Calculated properties

WC gives a two-dimensional (2D) nanosheet of lead(II) oxide (strained +1.5% along both in-plane axes) an energy relative to the unstrained cell of 2.975 meV/atom and a mean in-plane stress, positive in tension of 0.804 N/m.
MACE-MPA-0 (machine-learned potential) gives VW2 in Fmmm (-1.6% biaxial strain in the (001) plane) an energy relative to the unstrained cell of 13.01 meV/atom and a mean in-plane stress, positive in tension of -8.680 GPa.
MACE-MPA-0 (machine-learned potential) gives a two-dimensional (2D) nanosheet of MoSSe (uniaxially strained in-plane by -0.8%, normal to a shortest lattice vector) an energy relative to the unstrained cell of 0.820 meV/atom and a uniaxial stress, positive in tension of -1.078 N/m.
PET-OMat-S (machine-learned potential) predicts that GeSiO4 in I-4 (+2% uniaxial strain along [001], other dimensions held) has an energy relative to the unstrained cell of 1.412 meV/atom and a uniaxial stress, positive in tension of 1.454 GPa.
PET-MAD-S 1.6 (machine-learned potential) predicts that Al4P2AsSb in No. 25 (uniaxial strain ε = +0.5% along [100]) has an energy relative to the unstrained cell of 0.176 meV/atom and a uniaxial stress, positive in tension of 0.485 GPa.
SCAN gives BaPbHf2O6 in No. 25 (uniaxial strain ε = +2.4% along [001]) an energy relative to the unstrained cell of 4.438 meV/atom and a uniaxial stress, positive in tension of 3.866 GPa.
PET-OMat-S (machine-learned potential) predicts that Ga2ScInO6 in R3 (-3% biaxial strain in the (0001) plane) has an energy relative to the unstrained cell of 24.13 meV/atom and a mean in-plane stress, positive in tension of -11.66 GPa.
PET-OMat-S (machine-learned potential) predicts that TiCrN2 in No. 156 (uniaxial strain ε = +0.75% along [0001]) has an energy relative to the unstrained cell of 0.579 meV/atom and a uniaxial stress, positive in tension of 1.372 GPa.
PET-OMAD-S+D3(BJ) (machine-learned potential) predicts that In5Al3N4P4 in No. 156 ((0001) in-plane biaxial strain of +2%) has an energy relative to the unstrained cell of 6.680 meV/atom and a mean in-plane stress, positive in tension of 2.957 GPa.
PBEsol gives Mg6SnS4Te3 in No. 71 ((001) in-plane biaxial strain of -0.5%) an energy relative to the unstrained cell of 0.451 meV/atom and a mean in-plane stress, positive in tension of -0.632 GPa.
MACE-MPA-0+D3(BJ) (machine-learned potential) gives Sn3GeSi2N8 in No. 44 (under +2.25% shear between [001] and [010]) an energy relative to the unstrained cell of 2.446 meV/atom and a shear stress of 3.173 GPa.
PET-OMAD-S+D3(BJ) (machine-learned potential) predicts that a sheet of BiSbSe3 (+0.75% biaxial strain in its plane) has an energy relative to the unstrained cell of 0.670 meV/atom and a mean in-plane stress, positive in tension of 0.507 N/m.
PET-OMAD-S (machine-learned potential) gives zinc-blende ZnS in No. 216 ((001) in-plane biaxial strain of +2.4%) an energy relative to the unstrained cell of 5.955 meV/atom and a mean in-plane stress, positive in tension of 2.044 GPa.
SevenNet-l3i5 (machine-learned potential) gives Cs2SnGeBr6 in No. 83 (+2.4% (100) biaxial strain, out-of-plane dimension fixed) (remark: doubtful) an energy relative to the unstrained cell of 6.059 meV/atom and a mean in-plane stress, positive in tension of 1.012 GPa.
rev-vdW-DF2 predicts that GeBiSbTe4 in R3m (+2.4% uniaxial strain along [1-100]) has an energy relative to the unstrained cell of 2.751 meV/atom and a uniaxial stress, positive in tension of 1.171 GPa.
PBE gives pyrochlore Bi2Sn2O7 in Fd-3m (+1% uniaxial strain along [001]) an energy relative to the unstrained cell of 0.818 meV/atom and a uniaxial stress, positive in tension of 1.938 GPa.
MACE-MPA-0 (machine-learned potential) gives PdNi3 in No. 12 (uniaxial strain ε = +0.8% along [001]) an energy relative to the unstrained cell of 0.318 meV/atom and a uniaxial stress, positive in tension of 1.064 GPa.
PBE predicts that Y2TaNbO8 in No. 5 (+2.25% (010) biaxial strain, out-of-plane dimension fixed) (remark: doubtful) has an energy relative to the unstrained cell of 13.70 meV/atom.
Stillinger-Weber (force field) gives Cd3Hg2Se5 in No. 119 ((110) in-plane biaxial strain of -1.2%) an energy relative to the unstrained cell of 2.079 meV/atom and a mean in-plane stress, positive in tension of -1.007 GPa.
PET-OMat-S (machine-learned potential) gives Rh2Sn in No. 62 (uniaxial strain ε = +2% along [010]) an energy relative to the unstrained cell of 2.817 meV/atom and a uniaxial stress, positive in tension of 2.820 GPa.
r2SCAN predicts that Cu2PbO2 in C2/c (+1.12% shear strain between [001] and [010]) has an energy relative to the unstrained cell of 0.132 meV/atom and a shear stress of 0.240 GPa.
PBEsol predicts that MgTaNbO6 in P-421m (-3.6% biaxial strain in the (001) plane, other dimensions held) has an energy relative to the unstrained cell of 42.32 meV/atom and a mean in-plane stress, positive in tension of -17.49 GPa.
PBEsol gives MnCoNi2 in No. 47 (uniaxially strained by -3.6% along [100], zero transverse strain) (remark: doubtful) an energy relative to the unstrained cell of 17.82 meV/atom.
GFN1-xTB (tight binding) predicts that Si3Ge2Sn in No. 156 (uniaxial strain ε = -1% along [0001]) has an energy relative to the unstrained cell of 0.910 meV/atom and a uniaxial stress, positive in tension of -1.195 GPa.
SevenNet-0 (machine-learned potential) gives Cu2ZnSnO4 in No. 164 (+2.25% (0001) biaxial strain, out-of-plane dimension fixed) an energy relative to the unstrained cell of 8.162 meV/atom and a mean in-plane stress, positive in tension of 4.031 GPa.
PBE+D3(BJ) predicts that SnGeF8 in No. 12 (uniaxial strain ε = +1% along [010]) has an energy relative to the unstrained cell of 0.955 meV/atom and a uniaxial stress, positive in tension of 2.317 GPa.
optB86b-vdW predicts that Sn2SSe3 in Pm (+2.4% uniaxial strain along [001]) has an energy relative to the unstrained cell of 3.982 meV/atom and a uniaxial stress, positive in tension of 2.094 GPa.
PBE predicts that W3MoO12 in No. 25 (-2.4% (001) biaxial strain, out-of-plane dimension fixed) has an energy relative to the unstrained cell of 27.10 meV/atom and a mean in-plane stress, positive in tension of -12.53 GPa.
PET-OMAD-S (machine-learned potential) gives a two-dimensional (2D) nanosheet of germanium selenide (strained +0.8% along both in-plane axes) an energy relative to the unstrained cell of 1.014 meV/atom and a mean in-plane stress, positive in tension of 0.492 N/m.
PBEsol gives ilmenite-type ZnSnO3 in R-3 (+1% biaxial strain in the (0001) plane) an energy relative to the unstrained cell of 2.336 meV/atom and a mean in-plane stress, positive in tension of 3.446 GPa.
PET-OMat-S (machine-learned potential) gives CdMnSe2 in No. 6 ((100) in-plane biaxial strain of +1%) an energy relative to the unstrained cell of 1.304 meV/atom and a mean in-plane stress, positive in tension of 0.743 GPa.
PET-OMAD-S (machine-learned potential) predicts that W2Ta3 in No. 69 (uniaxially strained by -3% along [100], zero transverse strain) has an energy relative to the unstrained cell of 15.39 meV/atom and a uniaxial stress, positive in tension of -10.19 GPa.